- the reaction CH3OH* → CH3* + OH* on Mo(110) precovered with 6.2 I per nm², 1.12 nm² cell: RPBE//rev-vdW-DF2 (remark: not checked against measurements) reaction energy (each species adsorbed separately) -0.87 eV
- α-cristobalite SiO2(101) slab with single (Q3) silanols at a coverage of 4.9 nm⁻², C atom (in a molecule with no bond to the surface; bonded to H and 2 C; one of 5 alike) of intact adsorbed SiPh(OMe)3, coverage 0.61 per nm²: r2SCAN ΔSCF on r2SCAN+rVV10 geometries (remark: not checked against measurements) core-level C 1s binding-energy shift (relative to C bonded to H and 2 C in gaseous SiPh(OMe)3, a mean over 5 such atoms) 0.82 eV, initial-state part of the C 1s shift (relative to C bonded to H and 2 C in gaseous SiPh(OMe)3, a mean over 5 such atoms) 1.25 eV, final-state (screening) part of the C 1s shift (relative to C bonded to H and 2 C in gaseous SiPh(OMe)3, a mean over 5 such atoms) -0.43 eV
- orthorhombic (Pca2_1) HfO2(111) ferroelectric capacitor with Ru(0001) electrodes at zero bias, 6 cation planes thick, hcp Ru strained to fit the film, abrupt single-domain model, polarization counted from cubic fluorite, with 1/2 H added for each outermost cation at its top interface, polarized toward the top interface: PBEsol on r2SCAN+rVV10 geometries (remark: not checked against measurements; includes any change in the interface's reconstruction) energy change from the stoichiometric interface (relative to H2 at 0 K, uncorrected) -0.60 eV per H added
- cubic IrAl (Pm-3m, #221), Sc-on-Ir substitution (Sc_{Ir}): PBEsol on r2SCAN geometries (remark: not checked against measurements; may not be converged with the cell's size) solution energy (against bulk Sc and bulk Ir) 1.65 eV
- amorphous mixed oxide of indium, gallium and zinc in the atomic proportions 2:1:2, In atom (bonded to 6 O; 3.72 Å from the defect) at interstitial H (charge +1; as a hydroxyl; nearest metals Zn at 2.5 Å, In at 2.7 Å, Zn at 2.7 Å, In at 2.8 Å and In at 3.5 Å): r2SCAN (remark: such values missed their lab check, which had only other elements; a learned potential made the glass; includes a lasting rearrangement of the glass; the sign means little, as η is near 1) quadrupole coupling C_Q of ¹¹⁵In -77 MHz, field-gradient asymmetry η 0.94
- pristine Ni(111), Cl atom (bonded to 3 Ni of the surface) of the adsorbed product of the step MoCl5 → MoCl4* + Cl*, coverage 1.20 per nm²: RPBE ΔSCF on r2SCAN+rVV10 geometries (remark: not checked against measurements; the product may have lower forms) core-level Cl 2p3/2 binding-energy shift (relative to Cl bonded to H in gaseous HCl, after adding the adsorbate-free surface's work function) -4.00 eV
- •N≡Ga3 dangling bond with an added F, near the interface of SiO2 on polar-face Al0.25Ga0.75N, 1.1 Å into the Al0.25Ga0.75N from interface 2, the N face, (000-1), of Al0.25Ga0.75N against SiO2: HISS (remark: one site in one model; the site was built around H, so may be tight; a lower structure may be missing; the passivant doesn't stay bonded at the defect; the defect moves or rebonds away from this site; not checked against measurements) passivation reaction energy (negative if exothermic) exchanging atoms with F2 molecules (Fermi level at mid-gap of Al0.25Ga0.75N) -1.36 eV, passivation reaction energy (negative if exothermic) from HF, releasing 1/2 H2 (Fermi level at mid-gap of Al0.25Ga0.75N) 1.68 eV
- coherent, periodic multilayer of rock-salt-type MgO and BeO with layers parallel to (111), 4 and 2 cation planes in turn, stress-free, space group P21/m, pseudocubic axes a ≤ b ≤ c: LDA (remark: the same calculation in r2SCAN+rVV10 missed its lab check) soft-mode frequency along a 447 cm-1, soft-mode frequency along b 447 cm-1, soft-mode frequency along c 352 cm-1, soft-mode share of the ionic permittivity along a 0.14, soft-mode share of the ionic permittivity along b 0.14, soft-mode share of the ionic permittivity along c 0.36
- wurtzite ZnO (P63mc), Na on Zn's site next to S on O's site, charge +1: r2SCAN (remark: such values missed their lab check, which had only other elements) initial-state Zn 2p binding-energy shift from the perfect crystal (one atom 3.2 Å from the defect's centre) 0.68 eV, initial-state Zn 2p binding-energy shift from the perfect crystal (one atom 3.3 Å from the defect's centre, the lower in value of 2 sorts there) 0.33 eV, initial-state Zn 2p binding-energy shift from the perfect crystal (mean over 2 atoms 3.3 Å from the defect's centre, the higher in value of 2 sorts there) 0.90 eV, initial-state Zn 2p binding-energy shift from the perfect crystal (one atom 3.4 Å from the defect's centre, the lower in value of 2 sorts there) 0.21 eV, initial-state Zn 2p binding-energy shift from the perfect crystal (one atom 3.4 Å from the defect's centre, the higher in value of 2 sorts there) 1.41 eV, initial-state Zn 2p binding-energy shift from the perfect crystal (one atom 3.6 Å from the defect's centre) 0.38 eV
- hydroxylated α-Al2O3(0001) (15.3 bridging OH/nm²), C atom (in a molecule with no bond to the surface; bonded to N and 3 C; one of 2 alike) of intact adsorbed Mo(NtBu)2(NMe2)2, coverage 0.73 per nm²: r2SCAN on r2SCAN+rVV10 geometries Bader charge of C (ground state) 0.47 e, Bader charge of C (with the core hole, counting its charge) -0.65 e, adsorbate's gain of Bader electrons with the core hole (which overstates the charge transfer) 0.06
- reaction HF* → F* + H* on Al-terminated γ-TiAl(110) precovered with 21.2 F per nm², 1.37 nm² cell: rev-vdW-DF2 (remark: the layer has a lower arrangement that the search missed; the surface itself rearranges; the layer rearranges into a lower form than its reference; may include a further rebuilding of the surface; the layer is metastable) F-H distance in the transition state (breaking bond) 1.04 Å, magnitude of the transition state's imaginary frequency (rigid slab) 307 cm-1, net Bader charge on the adsorbate in the transition state -0.28 e, zero-point correction to the forward barrier -0.10 eV
- solid Al2Ni(acac)4(OiPr)4, molecular crystal, space group Ccce, 2 formula units per primitive cell: rev-vdW-DF2 (remark: this method missed its lab check on differences between like compounds) change in zero-point energy on sublimation -4.4 kJ/mol